## gaseous CrO3⁺, doublet, cation of: chromium trioxide
ωB97X-D3(BJ) results
shortest Cr-O distance (center to ligand): 1.523 Å
longest Cr-O distance (center to ligand): 1.694 Å
smallest O-Cr-O angle: 108 degrees
largest O-Cr-O angle: 110 degrees

## gaseous CrO2H(OiPr)⁻, doublet, anion of: hydrido(isopropoxo)dioxochromium
ωB97X-D3(BJ) results
shortest Cr-O distance (center to ligand): 1.590 Å
longest Cr-O distance (center to ligand): 1.839 Å
Cr-H distance (center to ligand): 1.587 Å
smallest H-Cr-O angle: 99 degrees
largest H-Cr-O angle: 103 degrees
smallest O-Cr-O angle: 112 degrees

## gaseous CrO2I2⁺, doublet, rearranged, cation of: diiododioxochromium
ωB97X-D3(BJ) results
shortest Cr-O distance: 1.540 Å
shortest Cr-I distance: 2.657 Å

## gaseous CrO2(OiPr)2
PBE0-D3(BJ) results
shortest Cr-O distance (centre to ligand): 1.553 Å
longest Cr-O distance (centre to ligand): 1.726 Å
intrinsic atomic orbital charge on the central Cr: 1.50 e
Bader charge on the central Cr: 2.19 e